First-principles data

With r2SCAN+rVV10, we obtain for the reaction Mo(NMe2)4 → C8H23MoN4* + H* (by C-H scission; Mo(NMe2)4 = tetrakis(dimethylamido)molybdenum) at a full inhibitor layer of acetylacetone (enol) (bound by Hacac → C5H7O2* + ½ H2; 2.7 per nm²), less one molecule per cell, on W (110), bare (1.48 nm² cell) (remark: an unconfirmed saddle) a Bader charge of the reacting W atom at the transition state of 0.22 e, a Bader charge of the reacting C atom at the transition state of 0.16 e and a Bader charge of the reacting H atom at the transition state of -0.18 e.
With r2SCAN+rVV10, we obtain for the ligand transfer O* + SOCl2 → O-SOCl* + Cl*, which hands Cl to a top W atom (originally bonded to 5 O) on pristine monoclinic WO3(001) (1.08 nm² cell) a Bader charge of the reacting W atom at the transition state of 3.12 e, a Bader charge of the reacting O atom at the transition state of -0.91 e, a Bader charge of the reacting S atom at the transition state of 1.93 e and a Bader charge of the reacting Cl atom at the transition state of -0.56 e.